First-principles data

When NaSbF6 (Fm-3m) is calculated with TPSS (remark: doubtful), the directional harmonic mean hole mass ⟨1/mh*⟩⁻¹ is 5.535 m_0.
We ran PBE on HfZr2N3 (P-3m1, trigonal) and found that its formation energy is -1.74 eV per atom.